Computed values

At the r2SCAN+rVV10 level, PaCl₄F (No. 9) shows a formation energy of -2.53 eV per atom.

Experiment gives Fe4N (Pm-3m) a formation enthalpy of -2.55 kcal/mol (298 K). At the r2SCAN level, γ′-tetrairon nitride shows a formation energy of -0.06 eV per atom.

According to r2SCAN+rVV10, InAlTe₂ (No. 140) has a formation energy of -0.45 eV per atom.

At the r2SCAN level, SmNi4Cd (F-43m) shows a formation energy of -0.29 eV per atom.

At the PBE level, Heusler ScPd₂In shows a formation energy of -0.82 eV per atom.

According to r2SCAN, V₆Ge₂Si (No. 189) has a formation energy of -0.39 eV per atom.

At the r2SCAN level, Bi (bismuth) (No. 229) (ISPIN = 1) shows a formation energy of 0.23 eV per atom.

According to HSE06, Co₂I₃Cl (No. 5) has a formation energy of -0.79 eV per atom.